| Compound | Case | Method | Remark | Infrared intensity (per cell, field normal to the surface) [km/mol] |
|---|---|---|---|---|
| dimerized Si(100)-(2×1) slab with one Si–OH and one Si–H bond per dimer (all Si–OH on the same side of the row) | band of the Si-O stretch of O bonded to Hf and Si (mixed with the Hf-O stretch of O bonded to Hf and Si; one mode per cell) at the reacting site after the step O-H* + HfCl4 → O-HfCl3* + HCl, 1.2 nm² per periodic cell | rev-vdW-DF2 | not checked against measurements; the product may have lower forms | 230 |